| compound | symmetry | case | method | lowest optical phonon at the zone centre (negative if imaginary) [cm⁻¹] |
|---|---|---|---|---|
| SrRu2O6 | P-31m | +0.8% biaxial strain in the (10-10) plane | GAM | 111.6 |